Task: estimate the r²SCAN+rVV10 with HSE06 band edges result for the phosphorene/tungsten disulfide vdW heterojunction (remark: this method failed a lab check: barrier for holes).
Answer: hole barrier from the lower sheet into the upper -0.473 eV

Q: What does r²SCAN+rVV10 with HSE06 band edges give for F-43m BP(110) on C2/c ZnSiO3(110)?
A: The valence offset (film less substrate) is 2.49 eV and the conduction offset (film less substrate) is -1.11 eV.

Task: estimate the r²SCAN+rVV10 with HSE06 band edges result for L10 platinum manganese (110)/cubic cadmium telluride (110) (remark: this method failed a lab check: a barrier's change between two metals on one substrate).
Answer: electron barrier -0.0311 eV and hole barrier 1.32 eV

Task: estimate the r²SCAN+rVV10 with HSE06 band edges result for hexagonal vanadium phosphide (10-10)/hexagonal cadmium sulfide (11-20) (remark: this method failed a lab check: a barrier's change between two metals on one substrate).
Answer: electron barrier 0.534 eV and hole barrier 1.66 eV